First-principles data

formula; space group; functional; remark; formation energy [eV per atom]
monoclinic W₂N₃I₃; Pm, no. 6; r2SCAN+rVV10; -; -0.23
tetragonal Cs₄TaSb₃N₈; P-4, no. 81; MACE-MPA-0 (machine-learned potential); -; -0.05
cubic NaCaSb; F-43m, no. 216; DFT (r2SCAN); -; -0.95
orthorhombic Zr₂Ti₂Ag; Cmmm, no. 65; r2SCAN+SOC; doubtful: it includes the strain energy of another functional's geometry; 0.02
tetragonal AuIn₄; I4₁/a, no. 88; SCAN+rVV10; doubtful: it includes the strain energy of another functional's geometry; -0.18
monoclinic Pd₂SnS₆; C2/m, no. 12; DFT (r2SCAN); doubtful: it includes the strain energy of another functional's geometry; -0.35
rhombohedral ordered NbGa₀.₅Al₁.₅; R-3m, no. 166; BEEF-vdW; -; -0.26
Fe2Rh5Pd; I4/mmm; DFT (PBEsol); -; -0.01
hexagonal Zr₃PtPdNiSi₃; P-62m, no. 189; TM; doubtful: it includes the strain energy of another functional's geometry; -0.87
tetragonal BaMgAu; P4/nmm, no. 129; r2SCAN+rVV10; doubtful: it includes the strain energy of another functional's geometry; -0.57
monoclinic Mg₂PbSnTe₄; P2/m, no. 10; hybrid DFT (HSE06); -; -0.64
orthorhombic BiInS₃; Cmc2₁, no. 36; rev-vdW-DF2; -; -0.54
orthorhombic Ga₃AlNP₃; Pmm2, no. 25; DFT (PBEsol); -; -0.43
monoclinic Ba₂GeS₃; C2/c, no. 15; rSCAN; doubtful: it includes the strain energy of another functional's geometry; -1.61
Na4GaCl5; C2/m; DFT (PBEsol); -; -1.61
tetragonal ordered AgBr₀.₅I₀.₅; P4/mmm, no. 123; DFT (PBEsol); -; -0.33
Al2GeS; I-42d; optB88-vdW; -; -0.58
CaRuCuSi2; C2; DFT (PBEsol); -; -0.57
hexagonal Ag₆In₂SnSb; P-6m2, no. 187; DFT (r2SCAN); -; 0.10
tetragonal WPt₄Ag₃; I4/mmm, no. 139; DFT (r2SCAN); -; -0.02
trigonal V₂Os; P-3m1, no. 164; RPA@r2SCAN; doubtful: it includes the strain energy of another functional's geometry; -0.29
tetragonal Ti₄Fe; I4/m, no. 87; LAK; doubtful: it includes the strain energy of another functional's geometry; 0.06
orthorhombic ZrTa₂C; Cmmm, no. 65; MACE-MPA-0 (machine-learned potential); -; -0.39
monoclinic PbTi₄O₉; C2, no. 5; r2SCAN+rVV10; -; -3.03
trigonal ZrPt₂S₃Se₃; P3m1, no. 156; r2SCAN+D3(BJ); -; -0.84
trigonal ZrTa₅C₃Ge₃; P3m1, no. 156; WC; doubtful: it includes the strain energy of another functional's geometry; 0.13
monoclinic L-histidine (C₆H₉N₃O₂); -; r2SCAN+D3(BJ); -; -0.37
monoclinic LiZnFeO₃; C2, no. 5; DFT (r2SCAN); -; -1.79
hexagonal H₄MnNBr₃; P6₃, no. 173; DFT (PBEsol); not the ground state; -0.73
triclinic Mg₂ZnCdO₄; P-1, no. 2; DFT (r2SCAN); -; -2.16
orthorhombic NbMoAgAl₅; Pmm2, no. 25; BEEF-vdW; -; -0.25
cubic Ca₆Ga₂O; Fm-3m, no. 225; r2SCAN+D3(BJ)-ATM; -; -0.93